Simulation summary

formula & case & theory & remark & result \\
\hline
2×1 Si(001) surface (clean except at the reaction site) & band of the Ge-H stretch of GeH bonded to three Si (one mode per cell) at the reacting site before the step Cl* + H* → HCl(g) (at the two atoms of one dimer (Si-Cl and Ge-H)), 2.4 nm² supercell & rev-vdW-DF2 & - & average length of the stretching bonds 1.552 Å \\
the reaction CHCHCHCHCHC* + O* → CCHCHCHCHC* + OH* on Rh(111) & - & optB88-vdW//rev-vdW-DF2 & the same calculation in rev-vdW-DF2 missed its lab check & transition-state energy relative to the separately adsorbed reactants 1.39 eV \\
amorphous InGaO_x (In/Ga = 3/1) & O atom (bonded to 2 In and 1 Ga; 1.97 Å from the defect) at an O vacancy holding one H (charge -1; as H on metal; the missing O was bonded to 1 In and 2 Ga; nearest metals Ga at 1.8 Å, In at 2.0 Å, Ga at 2.7 Å, Ga at 3.0 Å and Ga at 3.5 Å) & r²SCAN & not checked against measurements; a learned potential made the glass; it may ionize in a larger cell; metals trap two of the electrons, and in HSE06 such forms are almost never as stable as charge +1; without the cell's charged background, about 0.2 eV higher per unit of positive charge; with the core hole its sign may differ & initial-state O 1s core-level binding energy shift relative to the O average in the defect-free film -0.79 eV; initial-state O 1s core-level binding energy shift relative to the same atom in the defect-free structure 0.20 eV \\
OH-terminated m-HfO2(-111) (terminal OH: 2.3 nm⁻², bridging OH: 2.3 nm⁻²) & surface Hf atom (bonded to 6 O, and to F of the adsorbate; 1.9 Å below the adsorbate-free surface's top heavy atom) beside intact adsorbed hexafluorobutadiene, surface coverage 0.76 nm⁻² & r2SCAN+rVV10 & a bond of the surface opens & min. Hf-O bond distance 1.99 Å; longest Hf–O bond 2.26 Å; surface–adsorbate Hf–F bond length 2.52 Å \\
dissociative electron ionisation of an isolated GaF3(C2H4) molecule giving neutral GaF2(C2H4), F⁺ and 2 outgoing electrons & - & CCSD(T)//ωB97X-D3(BJ) & not checked against measurements & thermochemical threshold E_th(0 K) 22.71 eV \\
the gas-phase dissociation SiMe(NCO)⁻ → SiMe⁻ + NCO & - & ωB97M-V//ωB97X-D3(BJ) & not checked against measurements & E_diss at 0 K 4.92 eV \\
RhCl3 + SiCl2 → Rh(SiCl3)Cl2 (insertion, gas phase) & - & ωB97X-D3(BJ) & a ground state's spin is unsure & first reactant's reacting Rh–Cl bond length 2.16 Å; BO_Mayer(Rh–Cl) of the reacting bond in reactant 1 1.09; Hirshfeld charge of Rh in the first reactant 0.47 e \\
GaN:Mg,Nb (33.3 and 16.7 cat%, respectively), layered hexagonal structure with the layers fixed flat & cell and ions relaxed to zero stress, single Ga24Mg16Nb8N48 SQS cell & r2SCAN+rVV10 & - & Q_Bader(Ga), mean 1.69 e; Q_Bader(Nb), mean 2.39 e; Q_Bader(Mg), mean 1.71 e; Q_Bader(N), mean -1.81 e \\